When a neutral Fe-on-La antisite defect in rhombohedral AlFeLa2O6 in R-3 (relative to the pure elements, supercell of 40 atoms) is calculated with DFT (PBE) (remark: not the ground state; doubtful), the defect formation energy is 7.65 eV. When a neutral vacancy on the Hf sublattice in orthorhombic Hf2TiSi6 in C222 (relative to the pure elements, supercell of 36 atoms) is calculated with SevenNet-0 (machine-learned potential), the defect formation energy is 3.04 eV. We ran rev-vdW-DF2 on a neutral S-on-Se antisite defect in rhombohedral In2SeS in R3m (relative to the pure elements, supercell of 28 atoms) and found that its defect formation energy is -0.28 eV. We ran DFT (PBE) on a neutral vacancy on the O sublattice (next to 1 Nb) in orthorhombic NbPb2ScO6 in Amm2 (relative to the pure elements, supercell of 30 atoms) (remark: doubtful: it includes the strain energy of another functional's geometry) and found that its defect formation energy is 4.89 eV. When a neutral As-on-Bi antisite defect in rhombohedral InBiAsSb in R3m (relative to the pure elements, supercell of 28 atoms) is calculated with DFT (PBE) (remark: doubtful: it includes the strain energy of another functional's geometry), the defect formation energy is -0.26 eV. We ran DFT (PBE) on a neutral Ge-on-C antisite defect (site 1 of 2) in trigonal Ge3C in P3m1 (32-atom host supercell, Ge-rich regime) and found that its defect formation energy is 0.92 eV. When a neutral vacancy on the Al sublattice in monoclinic AlPSe4 in C2 (relative to the pure elements, supercell of 36 atoms) is calculated with PET-OMat-S (machine-learned potential) (remark: doubtful: it includes the strain energy of another functional's geometry), the defect formation energy is 3.09 eV. We ran DFT-LDA on a neutral vacancy on the Cd sublattice (site 2 of 4) in monoclinic ZnHgCd3Se5 in Cm (relative to the pure elements, supercell of 40 atoms) (remark: doubtful: it includes the strain energy of another functional's geometry) and found that its defect formation energy is 3.19 eV. When a neutral Ag vacancy in TiAg in P4/nmm (32-atom cell, Ag-rich) is calculated with r2SCAN meta-GGA (remark: doubtful: it includes the strain energy of another functional's geometry), the defect formation energy is 0.90 eV. We ran TPSS on a neutral vacancy on the N sublattice (next to 2 Ge and 1 Sn) in hexagonal Sn3Ge3N8 in P-6 (relative to the pure elements, supercell of 28 atoms) and found that its defect formation energy is 1.37 eV. We ran PW91 on neutral Li at an interstitial site in zincblende boron phosphide (54-atom host supercell, P-rich regime) (remark: doubtful: it includes the strain energy of another functional's geometry) and found that its defect formation energy is 2.09 eV. When a neutral vacancy on the Mg sublattice (6-fold site) in monoclinic TiZrMg4O8 in C2/m (relative to the pure elements, supercell of 28 atoms) is calculated with DFT-LDA (remark: doubtful: it includes the strain energy of another functional's geometry), the defect formation energy is 8.65 eV. When a neutral vacancy on the Ge sublattice (next to 3 Ge and 1 Sn) in orthorhombic SnGe3 in Fmm2 (32-atom host supercell, Sn-rich regime) is calculated with PW91 (remark: doubtful: it includes the strain energy of another functional's geometry), the defect formation energy is 1.20 eV. When a neutral vacancy on the Mg sublattice in spinel magnesium gallate in Fd-3m (relative to the pure elements, supercell of 28 atoms) is calculated with MACE-MPA-0 (machine-learned potential), the defect formation energy is 8.45 eV. We ran DFT (PBE) on a neutral Se-on-S antisite defect in trigonal WNbSSe3 in P3m1 (relative to the pure elements, supercell of 24 atoms) (remark: doubtful: it includes the strain energy of another functional's geometry) and found that its defect formation energy is 0.46 eV. We ran r2SCAN meta-GGA on a neutral Sb vacancy in Pb4Ti2Sb2O13 in Imm2 (42-atom cell, from the pure elements) (remark: doubtful: it includes the strain energy of another functional's geometry) and found that its defect formation energy is 11.41 eV. When a neutral vacancy on the Ta sublattice (3-fold site) in ε-tantalum nitride in P-62m (36-atom host supercell, Ta-rich regime) is calculated with DFT (PBEsol) (remark: doubtful: it includes the strain energy of another functional's geometry), the defect formation energy is 4.78 eV. We ran DFT (PBEsol) on neutral Ar at an interstitial site in trigonal Cd3SSeTe in P3m1 (relative to the pure elements, supercell of 24 atoms) and found that its defect formation energy is 2.21 eV. We ran DFT (PBEsol) on a neutral vacancy on the Ti sublattice in hexagonal Ti2BSn in P63/mmc (relative to the pure elements, supercell of 32 atoms) and found that its defect formation energy is 5.50 eV. When a neutral As-on-Sb antisite defect in monoclinic SbAs4 in C2/m (30-atom host supercell, Sb-rich regime) is calculated with DFT (PBEsol) (remark: doubtful: it includes the strain energy of another functional's geometry), the defect formation energy is -0.01 eV. We ran DFT-LDA on a neutral F interstitial in InGaSe2 in P-6m2 (32-atom cell, from the pure elements) and found that its defect formation energy is -2.63 eV. When a neutral vacancy on the Al sublattice (site 1 of 3) in monoclinic GaAl3O6 in Cm (relative to the pure elements, supercell of 30 atoms) is calculated with MACE-MPA-0 (machine-learned potential), the defect formation energy is 12.71 eV. We ran DFT (PBE) on a neutral Ni interstitial in orthorhombic NiCoTi2Si8 in Cmmm (relative to the pure elements, supercell of 24 atoms) and found that its defect formation energy is -0.34 eV. We ran PET-OMAD-S (machine-learned potential) on a neutral H interstitial in ZrN in P63/mmc (36-atom cell, Zr-rich) and found that its defect formation energy is 0.53 eV. We ran PET-OMat-S+D3(BJ) (machine-learned potential) on a neutral Ga-on-In antisite defect in trigonal Ga3InSe2S2 in P3m1 (relative to the pure elements, supercell of 32 atoms) and found that its defect formation energy is -0.29 eV. We ran MACE-MPA-0 (machine-learned potential) on a neutral vacancy on the O sublattice (next to 1 Mg and 3 Zn) in trigonal ZnMgO2 in P3m1 (referenced to the elemental phases, 36 atoms per supercell, biaxial ε_∥ = -4.5% in (0001)) and found that its defect formation energy is 4.30 eV. When a neutral vacancy on the Si sublattice (site 3 of 6) in monoclinic Ge2Si3 in Cm (30-atom host supercell, Si-rich regime) is calculated with PET-OMat-S (machine-learned potential), the defect formation energy is 3.49 eV. We ran PET-OMat-S (machine-learned potential) on neutral H at an interstitial site in trigonal Zn2CdMgO4 in P3m1 (relative to the pure elements, supercell of 32 atoms) and found that its defect formation energy is 0.32 eV. When a neutral Sb-on-As antisite defect (site 2 of 4) in monoclinic Ga7PAs4Sb2 in Cm (relative to the pure elements, supercell of 42 atoms) is calculated with DFT (PBEsol), the defect formation energy is 0.46 eV. When neutral F at an interstitial site in cotunnite-type calcium hydride in Pnma (24-atom host supercell, Ca-rich regime) is calculated with DFT (PBEsol) (remark: doubtful: it includes the strain energy of another functional's geometry), the defect formation energy is -3.26 eV. When neutral H at an interstitial site in hexagonal manganese diboride (MnB2) in P6/mmm (24-atom host supercell, B-rich regime) is calculated with r2SCAN meta-GGA (remark: doubtful: it includes the strain energy of another functional's geometry), the defect formation energy is 2.63 eV. We ran r2SCAN meta-GGA on a neutral Al-on-Ru antisite defect in B2 ruthenium aluminide in Pm-3m (32-atom host supercell, Al-rich regime) and found that its defect formation energy is -1.40 eV.